Simulation summary

Formula, Symmetry, Theory, Vacuum work function [eV]
YGa2(11-22) surface, P6/mmm, r²SCAN, 4.0